Relaxed structures from a DFT study of an In dangling bond (backed by two As and one O) near the interface of HfO2 on In-terminated InAs(001)

They can include metastable forms and reference structures, such as a clean host or a free molecule. Learned potentials proposed many of the starting structures, and made any amorphous part.

A reaction's end (As40H4Hf42In48NO95, net moment 1 μB), relaxed in r2SCAN:
230
Lattice="12.2171 0 0 0 12.2171 0 -0.5656 0.4822 28.2393" pbc="T T T"
O 0.844 0.739 0.039
In 12.012 2.759 0.226
In 5.892 3.251 0.184
In 8.613 6.885 0.41
In 9.289 11.903 0.441
In 2.861 0.139 0.679
In 2.752 6.525 0.76
As 10.664 7.967 1.603
As 1.194 4.629 1.701
As 7.356 4.895 1.698
As 10.356 1.621 1.849
As 7.35 10.792 1.781
As 4.561 1.678 1.92
As 4.522 8.036 1.862
As 1.313 10.707 1.998
In 2.881 3.241 3.234
In 11.897 6.226 3.197
In 9.017 9.287 3.236
In 11.995 0.128 3.343
In 8.836 3.296 3.26
In 5.961 0.104 3.433
In 5.884 6.332 3.351
In 2.884 9.287 3.492
As 1.34 1.709 4.79
As 10.426 4.734 4.813
As 4.329 4.784 4.829
As 1.26 7.684 4.822
As 7.473 7.821 4.834
As 7.437 1.722 4.887
As 10.434 10.843 4.854
As 4.409 10.848 4.97
In 12.014 3.214 6.321
In 11.986 9.28 6.33
In 2.817 0.191 6.378
In 8.95 0.157 6.405
In 5.854 3.245 6.362
In 2.794 6.245 6.409
In 8.93 6.263 6.372
In 5.954 9.297 6.431
As 4.316 1.736 7.898
As 10.515 1.68 7.875
As 1.246 4.754 7.931
As 7.37 4.778 7.895
As 4.362 7.774 7.897
As 10.452 7.785 7.891
As 1.32 10.803 7.85
As 7.467 10.823 7.964
In 8.979 3.256 9.34
In 2.836 9.296 9.437
In 12.002 12.3 9.39
In 5.839 12.366 9.368
In 2.8 3.254 9.46
In 5.858 6.284 9.489
In 11.952 6.309 9.484
In 8.965 9.248 9.525
As 7.423 1.709 10.761
As 1.247 1.673 10.894
As 4.385 10.813 10.924
As 4.262 4.828 11.008
As 10.384 4.795 10.964
As 1.26 7.849 11.005
As 10.627 10.699 10.985
As 7.384 7.76 11.067
In 8.941 12.303 12.172
In 5.97 3.28 12.3
In 11.904 3.193 12.405
In 2.803 12.352 12.366
In 2.679 6.32 12.62
In 5.841 9.305 12.612
In 8.89 6.24 12.669
In -0.027 9.371 12.806
As 4.449 1.69 13.662
As 10.22 1.685 13.749
As 7.611 10.853 13.842
As 1.207 4.585 14.047
As 7.282 4.643 14.101
As 4.127 7.934 14.11
As 10.569 7.668 14.168
As 1.508 11.083 14.23
In 5.943 12.384 15.136
In 3.137 3.239 15.273
In 11.802 0.425 15.357
In 8.512 2.738 15.512
In 5.718 6.296 15.479
In 9.052 9.318 15.536
In 11.494 5.569 15.55
N 7.166 7.941 15.661
H 6.525 8.699 15.905
In 3.215 9.712 15.948
O 3.984 4.984 16.048
O 11.116 10.801 16.023
O 10.05 4.152 16.15
O 5.169 10.79 16.223
O 6.684 1.698 16.444
H 7.562 7.607 16.545
O 2.742 1.741 16.6
O -0.137 2.027 16.787
O 9.427 1.706 17.19
H 8.648 9.718 17.172
O 1.575 9.27 17.304
O 10.952 8.29 17.633
O 11.785 5.352 17.708
O 5.625 6.35 17.727
Hf -0.326 10.077 17.69
Hf 10.717 3.229 17.843
O 8.419 6.507 17.756
O 4.138 9.05 17.806
Hf 1.471 1.702 18.022
Hf 3.894 5.318 18.052
Hf 5.677 10.369 18.205
Hf 5.851 1.83 18.286
O 4.711 3.38 18.295
O 0.809 11.965 18.292
O 2.292 3.933 18.547
O 4.911 12.301 18.489
Hf 10.242 6.706 18.565
O 7.53 11.42 18.552
O 2.301 6.553 18.698
O 10.171 10.938 18.661
Hf 9.091 0.5 18.804
O 6.922 8.895 18.997
Hf 7.042 6.802 19.09
Hf 2.572 8.686 19.074
O 0.125 3.087 19.214
O 9.763 4.584 19.192
O 7.566 2.041 19.273
Hf 0.788 5.162 19.443
O 2.624 1.317 19.673
O 10.044 2.118 19.654
O 0.487 9.613 19.67
Hf 8.662 9.965 19.703
O 2.921 10.603 19.739
O 9.035 7.799 19.897
O 11.771 6.848 20.015
O 4.375 5.135 20.055
O 7.235 5.052 20.128
Hf 3.49 3.247 20.223
O 4.357 7.925 20.189
Hf 8.478 3.492 20.344
O 5.341 10.473 20.256
O 5.067 1.918 20.422
Hf 1.219 11.496 20.355
Hf 4.234 12.149 20.457
O 11.742 12.533 20.594
O 8.994 11.859 20.763
O 2.152 4.918 20.995
Hf 11.55 2.38 21.113
O 1.857 7.869 21.119
O 10.235 9.553 21.247
Hf -0.039 8.433 21.273
O -0.28 4.538 21.404
Hf 3.475 6.522 21.413
O 6.883 7.309 21.458
Hf 5.62 8.92 21.502
O 7.679 9.772 21.697
O 1.239 2.533 21.829
O 2.643 12.177 21.814
O 5.807 12.364 21.898
O 9.732 3.24 22.008
Hf 8.889 7.981 22.022
O 6.987 3.288 22.066
O 8.889 5.875 22.064
Hf 10.579 11.523 22.083
O 0.41 10.453 22.174
O 3.734 2.928 22.275
Hf 6.918 5.309 22.349
O 5.015 5.628 22.523
Hf 5.51 1.978 22.597
O 11.2 1.178 22.726
O 10.865 7.467 22.666
Hf 10.578 5.115 22.812
O 4.235 8.074 22.782
Hf 1.431 4.472 22.888
Hf 7.168 11.422 23.131
Hf 2.323 1.455 23.206
O 5.595 10.127 23.235
O 2.747 5.888 23.323
O 9.043 12.274 23.428
O 0.101 5.653 23.837
Hf 9.838 1.967 23.974
O 8.606 8.069 23.989
O 10.846 10.633 24.048
O 4.083 1.065 24.098
O 6.698 1.071 24.085
O 11.107 3.53 24.136
O 1.898 3.163 24.325
O 1.032 0.435 24.357
O 6.864 5.363 24.367
Hf 4.538 6.155 24.437
Hf 0.732 10.6 24.356
Hf 4.274 9.27 24.552
O 9.84 5.751 24.689
O 0.394 8.599 24.701
O 2.752 10.591 24.715
Hf 10.598 7.843 24.812
O 8.391 3.044 24.889
O 7.765 10.547 24.948
O 5.77 7.832 25.068
O 3.204 7.664 25.264
O 4.148 4.55 25.439
O 10.633 0.971 25.532
Hf 9.612 11.222 25.643
Hf 11.599 4.826 25.717
Hf 7.482 8.605 25.719
Hf 7.005 1.839 25.936
Hf 8.263 4.891 25.885
O 5.065 10.458 26.046
Hf 3.924 12.265 25.986
Hf 1.362 7.385 26.097
O 9.718 9.153 26.05
O 1.388 5.354 26.182
Hf 0.332 1.01 26.285
Hf 2.538 3.675 26.291
O 11.54 6.834 26.258
O 0.218 11.12 26.316
O 2.428 1.438 26.535
O 8.211 0.501 26.641
O 0.282 3.137 26.568
O 8.107 6.776 26.616
O 5.276 1.292 26.692
O 6.916 3.656 26.968
O 10.046 4.346 26.974
H 2.908 6.723 27.417
O 1.022 8.463 27.744
O 6.928 8.916 27.667
O 10.079 11.194 27.668
O 3.511 11.487 27.848
O 3.362 4.065 28.002
In -0.41 10.023 28.147
In 5.176 10.112 28.204

A reaction's end (As40H4Hf42In48NO95, net moment 1 μB), relaxed in r2SCAN:
230
Lattice="12.2171 0 0 0 12.2171 0 -0.5656 0.4822 28.2393" pbc="T T T"
O 0.871 0.739 0.048
In 5.899 3.261 0.22
In 12.037 2.757 0.25
In 8.619 6.88 0.42
In 9.291 11.902 0.453
In 2.864 0.11 0.721
In 2.766 6.519 0.759
As 10.671 7.961 1.606
As 1.209 4.63 1.707
As 7.373 4.896 1.713
As 7.353 10.784 1.78
As 10.366 1.618 1.852
As 4.564 1.671 1.924
As 4.532 8.03 1.864
As 1.309 10.688 2.022
In 2.892 3.237 3.243
In 11.906 6.223 3.203
In 9.024 9.284 3.238
In 8.852 3.292 3.272
In 5.97 0.103 3.432
In 12.002 0.129 3.357
In 5.897 6.334 3.364
In 2.894 9.274 3.503
As 1.352 1.707 4.798
As 10.441 4.73 4.819
As 4.34 4.78 4.832
As 1.267 7.675 4.829
As 7.491 7.821 4.843
As 7.444 1.72 4.886
As 10.44 10.839 4.856
As 4.415 10.849 4.968
In 12.027 3.212 6.322
In 11.998 9.28 6.324
In 2.827 0.186 6.382
In 8.958 0.159 6.396
In 5.861 3.24 6.359
In 2.803 6.239 6.404
In 8.945 6.258 6.374
In 5.967 9.31 6.42
As 4.33 1.729 7.908
As 10.524 1.675 7.87
As 1.263 4.747 7.936
As 7.38 4.769 7.893
As 4.381 7.776 7.877
As 10.477 7.78 7.893
As 1.326 10.799 7.856
As 7.473 10.837 7.963
In 8.977 3.237 9.322
In 5.859 0.16 9.379
In 2.866 9.294 9.407
In 11.996 12.293 9.377
In 2.807 3.245 9.452
In 5.868 6.29 9.457
In 11.984 6.311 9.475
In 8.981 9.256 9.486
As 7.443 1.709 10.799
As 1.244 1.663 10.883
As 10.385 4.795 10.934
As 4.403 10.803 10.926
As 4.283 4.835 10.989
As 1.328 7.83 11.004
As 7.39 7.781 11.04
As 10.609 10.701 10.986
In 8.906 12.248 12.209
In 5.985 3.321 12.282
In 2.819 12.352 12.325
In 11.89 3.192 12.354
In 2.754 6.327 12.624
In 8.921 6.283 12.594
In 5.903 9.346 12.595
In -0.022 9.34 12.725
As 4.448 1.719 13.614
As 10.209 1.685 13.729
As 1.207 4.576 13.997
As 7.641 10.831 13.99
As 7.349 4.671 14.109
As 10.611 7.623 14.144
As 4.229 7.935 14.18
As 1.496 11.074 14.177
In 5.885 12.417 15.112
In 3.035 3.155 15.215
In 11.888 0.508 15.286
In 5.542 6.008 15.428
In 8.518 2.704 15.504
In 11.511 5.52 15.515
H 6.645 9.255 15.615
In 9.589 9.508 15.746
In 3.152 9.788 15.944
O 10.042 4.142 16.144
O 3.87 4.889 16.066
O 11.213 10.892 16.07
O 4.919 10.981 16.243
O 6.677 1.732 16.431
O 2.719 1.712 16.613
H 5.782 8.288 16.631
N 6.6 8.89 16.56
H 7.415 8.302 16.742
O -0.126 2.05 16.785
O 9.432 1.688 17.193
O 1.551 9.277 17.329
O 5.613 6.333 17.641
O 10.84 8.412 17.571
O 11.768 5.386 17.696
O 8.387 6.651 17.679
Hf 10.698 3.234 17.839
O 4.106 9.063 17.806
Hf -0.245 10.178 17.788
Hf 1.464 1.728 18.044
Hf 3.851 5.317 18.07
Hf 5.695 10.355 18.136
Hf 5.846 1.857 18.272
O 4.688 3.393 18.311
O 0.799 11.977 18.326
Hf 10.221 6.749 18.506
O 7.571 11.33 18.488
O 4.965 12.321 18.499
O 2.269 3.934 18.556
O 10.131 10.898 18.642
O 2.278 6.56 18.693
Hf 9.085 0.484 18.8
O 9.714 4.61 19.142
Hf 7.033 6.795 19.066
Hf 2.581 8.695 19.094
O 0.099 3.108 19.214
O 6.88 8.866 19.203
O 7.562 2.018 19.272
Hf 0.761 5.181 19.449
O 10.032 2.125 19.648
O 2.625 1.329 19.683
O 0.483 9.632 19.707
Hf 8.632 9.964 19.787
O 2.905 10.62 19.752
O 9.044 7.776 19.905
O 4.364 5.155 20.043
O 11.754 6.894 19.963
O 7.222 5.059 20.1
Hf 3.482 3.248 20.238
O 4.337 7.923 20.173
O 5.344 10.486 20.221
Hf 8.469 3.495 20.335
O 5.065 1.935 20.431
Hf 1.239 11.516 20.442
Hf 4.26 12.154 20.443
O 11.732 12.529 20.59
O 8.988 11.859 20.756
O 2.145 4.927 20.992
Hf 11.539 2.382 21.114
O 1.841 7.863 21.131
Hf -0.054 8.424 21.288
O 10.235 9.548 21.267
O -0.29 4.561 21.39
Hf 3.474 6.53 21.425
O 6.884 7.291 21.5
Hf 5.643 8.926 21.458
O 7.694 9.772 21.74
O 1.228 2.535 21.831
O 2.666 12.193 21.832
O 5.815 12.369 21.898
O 9.734 3.239 21.994
Hf 8.883 7.948 22.041
O 6.99 3.285 22.05
O 8.883 5.847 22.059
Hf 10.572 11.522 22.103
O 0.413 10.468 22.189
O 3.728 2.937 22.282
Hf 6.91 5.301 22.365
O 5 5.597 22.521
Hf 5.508 1.979 22.599
O 11.193 1.177 22.725
O 10.863 7.443 22.662
Hf 10.57 5.101 22.821
O 4.253 8.066 22.759
Hf 1.427 4.481 22.887
Hf 2.324 1.47 23.229
O 5.584 10.124 23.207
Hf 7.15 11.426 23.17
O 2.738 5.895 23.326
O 9.035 12.272 23.422
O 0.096 5.646 23.843
Hf 9.838 1.956 23.993
O 8.611 8.056 24
O 4.088 1.071 24.098
O 6.695 1.073 24.094
O 11.103 3.521 24.136
O 10.845 10.64 24.057
O 1.889 3.176 24.326
O 1.028 0.434 24.358
O 6.855 5.359 24.37
Hf 4.539 6.15 24.436
Hf 0.732 10.6 24.384
Hf 4.277 9.266 24.535
O 9.838 5.744 24.692
O 0.388 8.593 24.698
O 2.753 10.587 24.708
Hf 10.6 7.833 24.824
O 8.386 3.042 24.887
O 7.761 10.541 24.965
O 5.769 7.83 25.063
O 3.202 7.664 25.248
O 4.146 4.543 25.427
O 10.638 0.963 25.538
Hf 11.598 4.819 25.724
Hf 7.479 8.593 25.731
Hf 9.613 11.215 25.665
Hf 8.268 4.881 25.902
Hf 7.004 1.837 25.952
O 5.061 10.448 26.038
Hf 3.921 12.256 25.992
Hf 1.368 7.38 26.098
O 9.721 9.146 26.056
O 1.387 5.349 26.188
Hf 0.343 1.011 26.301
Hf 2.545 3.674 26.299
O 11.541 6.827 26.266
O 0.224 11.117 26.33
O 2.432 1.447 26.511
O 8.219 0.501 26.643
O 0.277 3.133 26.575
O 8.107 6.768 26.62
O 5.281 1.269 26.695
O 6.917 3.65 26.977
O 10.039 4.343 26.973
H 2.912 6.73 27.406
O 1.029 8.459 27.739
O 6.927 8.905 27.669
O 10.085 11.19 27.677
O 3.501 11.482 27.844
O 3.379 4.084 27.996
In -0.406 10.012 28.171
In 5.174 10.106 28.207

A reaction's end (As40H4Hf42In48NO95, net moment 1 μB), relaxed in r2SCAN:
230
Lattice="12.2171 0 0 0 12.2171 0 -0.5656 0.4822 28.2393" pbc="T T T"
O 0.872 0.741 0.037
In 12.03 2.758 0.237
In 5.909 3.255 0.196
In 8.617 6.884 0.404
In 9.29 11.889 0.437
In 2.866 0.113 0.709
In 2.757 6.519 0.757
As 10.662 7.963 1.608
As 1.199 4.628 1.71
As 7.367 4.896 1.704
As 10.358 1.611 1.841
As 7.351 10.781 1.784
As 4.56 1.677 1.92
As 4.524 8.031 1.863
As 1.304 10.694 2.014
In 2.879 3.23 3.247
In 11.887 6.217 3.204
In 9.012 9.274 3.248
In 8.837 3.281 3.264
In 5.95 0.098 3.431
In 11.986 0.122 3.355
In 5.881 6.326 3.359
In 2.877 9.269 3.499
As 1.331 1.7 4.807
As 10.418 4.721 4.822
As 4.323 4.777 4.843
As 1.247 7.674 4.834
As 7.423 1.717 4.89
As 7.467 7.812 4.854
As 10.428 10.833 4.869
As 4.388 10.847 4.974
In 11.999 3.201 6.33
In 11.979 9.269 6.343
In 2.791 0.17 6.399
In 8.93 0.152 6.402
In 5.836 3.23 6.37
In 2.776 6.234 6.411
In 8.912 6.236 6.383
In 5.94 9.307 6.425
As 4.296 1.718 7.918
As 10.488 1.67 7.888
As 1.229 4.743 7.946
As 7.352 4.751 7.924
As 4.347 7.779 7.888
As 10.441 7.763 7.901
As 1.292 10.788 7.898
As 7.438 10.836 7.974
In 5.831 0.167 9.398
In 8.943 3.212 9.367
In 2.848 9.288 9.447
In 11.933 12.279 9.411
In 2.767 3.232 9.459
In 5.831 6.292 9.464
In 11.94 6.293 9.49
In 8.941 9.24 9.487
As 1.199 1.649 10.893
As 7.417 1.671 10.859
As 4.247 4.828 10.989
As 10.345 4.785 10.977
As 1.272 7.827 11.019
As 10.525 10.683 11.027
As 4.396 10.802 10.969
As 7.345 7.788 11.059
In 5.976 3.345 12.282
In 8.737 12.093 12.343
In 2.774 12.344 12.341
In 11.811 3.123 12.383
In 2.678 6.282 12.61
In 8.847 6.27 12.617
In 5.852 9.312 12.653
In -0.066 9.362 12.729
As 4.42 1.739 13.583
As 10.1 1.603 13.748
As 1.161 4.528 13.99
As 7.301 4.689 14.145
As 10.583 7.617 14.142
As 4.118 7.919 14.167
As 1.425 11.082 14.18
As 7.397 10.457 14.555
In 3.039 3.179 15.219
In 5.762 12.454 15.16
In 11.794 0.467 15.319
In 5.503 6.08 15.441
In 8.495 2.716 15.529
In 11.513 5.518 15.522
H 5.747 8.96 15.73
In 9.711 9.259 15.947
In 3.081 9.787 15.93
O 10.058 4.126 16.139
O 3.856 4.908 16.073
N 6.581 9.37 16.145
O 11.183 10.812 16.088
H 7.213 8.596 16.346
O 4.666 11.123 16.294
O 6.657 1.755 16.427
O 2.739 1.737 16.61
O -0.127 2.007 16.796
O 9.429 1.702 17.205
O 1.58 9.278 17.343
H 8.657 9.474 17.309
O 5.64 6.331 17.608
O 8.477 6.62 17.609
O 11.01 8.351 17.59
O 11.807 5.364 17.687
Hf 10.721 3.226 17.839
O 4.139 9.043 17.781
Hf -0.193 10.207 17.823
Hf 1.49 1.731 18.043
Hf 5.674 10.369 18.049
Hf 3.88 5.318 18.083
Hf 5.877 1.876 18.293
O 4.704 3.398 18.314
O 0.847 11.972 18.314
Hf 10.275 6.721 18.516
O 7.574 11.399 18.505
O 5.003 12.34 18.503
O 2.293 3.933 18.562
O 2.303 6.556 18.704
O 10.199 10.953 18.67
Hf 9.098 0.504 18.828
Hf 7.099 6.822 18.961
O 6.906 8.873 19.018
O 9.769 4.628 19.148
Hf 2.627 8.691 19.092
O 0.129 3.1 19.208
O 7.588 2.068 19.284
Hf 0.789 5.171 19.452
O 2.644 1.314 19.681
O 10.056 2.149 19.657
O 0.52 9.64 19.718
Hf 8.644 9.959 19.677
O 2.94 10.617 19.752
O 9.052 7.782 19.852
O 11.784 6.88 19.982
O 4.38 5.145 20.056
O 7.253 5.097 20.058
Hf 3.494 3.243 20.248
O 4.358 7.917 20.166
O 5.383 10.465 20.178
Hf 8.495 3.538 20.338
O 5.082 1.939 20.433
Hf 4.306 12.136 20.43
Hf 1.284 11.529 20.454
O 11.774 12.537 20.58
O 9.002 11.864 20.767
O 2.162 4.93 20.999
Hf 11.566 2.385 21.114
O 1.868 7.869 21.132
O 10.257 9.544 21.232
Hf -0.026 8.429 21.288
O -0.268 4.55 21.391
Hf 3.487 6.533 21.424
Hf 5.651 8.93 21.448
O 6.904 7.317 21.472
O 7.705 9.771 21.666
O 1.267 2.536 21.822
O 2.713 12.193 21.836
O 5.852 12.37 21.874
O 9.752 3.247 22.003
O 7.002 3.318 22.028
O 8.907 5.856 22.023
Hf 8.902 7.972 21.998
Hf 10.594 11.518 22.078
O 0.442 10.478 22.186
O 3.762 2.948 22.291
Hf 6.924 5.337 22.332
O 5.017 5.628 22.523
Hf 5.542 1.986 22.582
O 10.879 7.452 22.649
O 11.214 1.175 22.713
O 4.254 8.09 22.75
Hf 10.586 5.112 22.811
Hf 1.442 4.485 22.892
Hf 7.195 11.423 23.115
Hf 2.359 1.474 23.226
O 5.62 10.13 23.195
O 2.753 5.9 23.33
O 9.07 12.269 23.427
O 0.11 5.658 23.834
Hf 9.86 1.965 23.977
O 8.626 8.069 23.963
O 10.864 10.626 24.039
O 4.121 1.075 24.097
O 6.732 1.077 24.064
O 11.132 3.527 24.13
O 1.052 0.443 24.35
O 1.913 3.177 24.325
O 6.884 5.369 24.345
Hf 4.55 6.16 24.438
Hf 0.752 10.609 24.374
Hf 4.298 9.279 24.523
O 9.851 5.751 24.677
O 0.411 8.6 24.683
O 2.772 10.597 24.701
Hf 10.615 7.845 24.798
O 8.41 3.046 24.878
O 7.78 10.546 24.935
O 5.787 7.838 25.045
O 3.222 7.679 25.25
O 4.164 4.557 25.438
O 10.656 0.969 25.527
Hf 9.626 11.221 25.635
Hf 11.61 4.829 25.717
Hf 7.5 8.603 25.707
Hf 7.021 1.837 25.927
Hf 8.275 4.888 25.88
O 9.727 9.149 26.035
O 5.078 10.459 26.032
Hf 3.94 12.264 25.988
Hf 1.38 7.39 26.088
O 1.4 5.359 26.179
O 11.553 6.84 26.246
Hf 0.358 1.021 26.288
Hf 2.556 3.683 26.298
O 0.238 11.126 26.319
O 2.448 1.453 26.512
O 8.23 0.502 26.629
O 0.294 3.143 26.571
O 8.117 6.774 26.605
O 5.302 1.278 26.691
O 6.926 3.654 26.956
O 10.053 4.351 26.964
H 2.915 6.735 27.409
O 6.936 8.913 27.649
O 1.03 8.464 27.733
O 10.088 11.186 27.658
O 3.515 11.487 27.841
O 3.383 4.086 28
In -0.403 10.02 28.156
In 5.184 10.105 28.198

A reaction's end (As40H4Hf42In48NO95, net moment 1 μB), relaxed in HSE06:
230
Lattice="12.2171 0 0 0 12.2171 0 -0.5656 0.4822 28.2393" pbc="T T T"
O 0.92 0.744 0.057
In 5.895 3.29 0.239
In 12.087 2.756 0.282
In 8.618 6.889 0.416
In 9.307 11.905 0.462
In 2.868 0.099 0.787
In 2.751 6.542 0.774
As 10.667 7.965 1.613
As 1.228 4.639 1.736
As 7.386 4.908 1.719
As 7.37 10.797 1.787
As 10.391 1.62 1.851
As 4.575 1.688 1.935
As 4.533 8.034 1.867
As 1.304 10.687 2.057
In 11.916 6.239 3.21
In 9.04 9.297 3.245
In 2.916 3.249 3.266
In 8.878 3.303 3.265
In 5.996 0.125 3.432
In 12.01 0.144 3.382
In 5.913 6.348 3.366
In 2.914 9.279 3.518
As 1.376 1.715 4.8
As 10.464 4.739 4.812
As 4.371 4.793 4.837
As 1.293 7.678 4.831
As 7.512 7.834 4.835
As 7.479 1.733 4.877
As 10.46 10.843 4.865
As 4.447 10.858 4.954
In 12.061 3.233 6.315
In 12.036 9.293 6.324
In 2.872 0.2 6.366
In 8.987 0.176 6.395
In 5.901 3.252 6.351
In 2.835 6.25 6.406
In 8.981 6.283 6.357
In 6 9.326 6.411
As 1.384 10.811 7.836
As 4.37 1.739 7.891
As 10.564 1.693 7.853
As 1.307 4.749 7.931
As 7.422 4.793 7.865
As 4.429 7.781 7.866
As 10.517 7.79 7.883
As 7.498 10.856 7.95
In 9.025 3.275 9.283
In -0.148 12.323 9.342
In 5.893 0.178 9.367
In 2.856 3.247 9.446
In 5.907 6.284 9.446
In 2.931 9.312 9.384
In -0.183 6.324 9.457
In 9.024 9.283 9.458
As 7.467 1.772 10.746
As 1.306 1.666 10.89
As 10.456 4.786 10.914
As 10.682 10.727 10.927
As 4.439 10.829 10.931
As 4.339 4.821 10.989
As 1.413 7.831 10.966
As 7.451 7.778 11.006
In 9.047 12.39 12.061
In 6.031 3.326 12.315
In 11.965 3.206 12.362
In 2.859 12.363 12.366
In 5.953 9.333 12.533
In 2.826 6.336 12.611
In 8.977 6.26 12.55
In 0.103 9.385 12.647
As 4.526 1.684 13.662
As 10.265 1.718 13.738
As 7.702 10.967 13.76
As 1.259 4.614 14.002
As 10.753 7.622 14.022
As 7.366 4.711 14.137
As 4.319 7.952 14.17
As 1.555 11.066 14.241
H 7.647 7.934 15.069
In 9.57 9.666 15.116
In 3.067 3.146 15.21
In 5.997 12.383 15.157
In 11.888 0.464 15.292
In 8.536 2.735 15.492
In 11.543 5.532 15.538
In 5.541 6.037 15.493
N 7.827 8.476 15.909
In 3.226 9.7 15.941
O 11.055 10.846 16.028
O 10.07 4.156 16.142
O 3.888 4.872 16.087
H 6.996 9.038 16.066
O 5.3 10.75 16.225
O 6.66 1.691 16.48
O 2.681 1.714 16.596
H 8.012 7.797 16.673
O -0.165 2.006 16.797
O 9.397 1.721 17.198
O 1.524 9.242 17.318
O 10.84 8.333 17.596
O 11.766 5.376 17.719
O 5.592 6.326 17.671
O 8.376 6.541 17.727
Hf -0.334 10.07 17.73
Hf 10.689 3.232 17.838
O 4.091 9.083 17.808
Hf 1.432 1.689 18.031
Hf 3.845 5.281 18.09
Hf 5.648 10.373 18.212
Hf 5.818 1.813 18.304
O 4.671 3.354 18.34
O 0.762 11.943 18.299
Hf 10.214 6.714 18.549
O 7.522 11.397 18.51
O 4.876 12.286 18.513
O 2.256 3.918 18.576
O 10.081 10.875 18.605
O 2.281 6.541 18.707
Hf 9.059 0.501 18.798
O 6.957 8.903 18.874
Hf 7.004 6.807 19.076
Hf 2.537 8.682 19.08
O 0.086 3.09 19.213
O 9.717 4.589 19.162
O 7.536 2.013 19.292
Hf 0.749 5.161 19.457
O 2.577 1.288 19.684
O 10.01 2.123 19.654
O 0.432 9.62 19.671
Hf 8.618 9.974 19.748
O 2.885 10.583 19.779
O 8.992 7.792 19.893
O 11.73 6.865 19.997
O 4.334 5.12 20.066
O 7.213 5.062 20.107
O 4.343 7.918 20.192
Hf 3.447 3.219 20.25
Hf 8.447 3.492 20.338
O 5.335 10.45 20.275
O 5.019 1.885 20.446
Hf 1.195 11.508 20.382
Hf 4.212 12.122 20.486
O 11.71 12.53 20.595
O 8.989 11.851 20.734
O 2.119 4.918 21
Hf 11.516 2.384 21.114
O 1.818 7.875 21.096
Hf -0.079 8.44 21.284
O 10.198 9.545 21.253
O -0.311 4.54 21.402
Hf 3.436 6.523 21.418
O 6.85 7.316 21.437
Hf 5.579 8.914 21.547
O 7.643 9.767 21.714
O 1.21 2.532 21.834
O 2.614 12.18 21.828
O 5.776 12.347 21.929
O 6.944 3.291 22.049
O 9.702 3.251 21.993
Hf 8.855 7.968 22.028
O 8.849 5.872 22.065
Hf 10.551 11.522 22.096
O 0.372 10.448 22.169
O 3.708 2.923 22.289
Hf 6.882 5.304 22.35
O 4.986 5.655 22.519
Hf 5.48 1.962 22.617
O 11.153 1.181 22.716
O 10.835 7.463 22.661
Hf 10.537 5.106 22.819
O 4.18 8.082 22.794
Hf 1.395 4.474 22.89
Hf 2.296 1.461 23.234
Hf 7.125 11.421 23.198
O 2.71 5.894 23.309
O 5.564 10.11 23.269
O 9.008 12.266 23.41
O 0.06 5.64 23.835
Hf 9.819 1.948 24.004
O 8.579 8.072 23.986
O 4.064 1.061 24.092
O 6.677 1.069 24.104
O 11.063 3.525 24.134
O 10.823 10.642 24.059
O 1.853 3.169 24.323
O 0.992 0.427 24.356
O 6.839 5.349 24.354
Hf 4.5 6.16 24.434
Hf 0.699 10.6 24.392
Hf 4.236 9.263 24.589
O 9.811 5.751 24.684
O 0.358 8.594 24.712
O 2.722 10.592 24.732
Hf 10.568 7.834 24.817
O 8.365 3.028 24.9
O 7.74 10.548 24.986
O 5.737 7.825 25.071
O 3.167 7.654 25.275
O 4.11 4.545 25.403
O 10.626 0.951 25.538
Hf 11.559 4.816 25.726
Hf 7.458 8.587 25.737
Hf 9.599 11.21 25.683
Hf 8.243 4.877 25.901
Hf 6.992 1.829 25.97
O 9.679 9.138 26.049
Hf 3.89 12.259 26.014
Hf 1.324 7.375 26.118
O 5.018 10.434 26.082
O 1.35 5.344 26.188
Hf 0.34 1.01 26.309
Hf 2.527 3.68 26.291
O 11.511 6.825 26.256
O 0.21 11.118 26.336
O 2.414 1.461 26.464
O 0.241 3.129 26.585
O 8.079 6.765 26.622
O 8.218 0.501 26.663
O 5.271 1.25 26.687
O 6.891 3.643 26.982
O 10.006 4.357 26.962
H 2.87 6.713 27.419
O 6.914 8.902 27.674
O 10.085 11.181 27.686
O 0.993 8.453 27.759
O 3.493 11.513 27.874
O 3.39 4.069 27.974
In -0.402 10.028 28.204
In 5.175 10.119 28.235
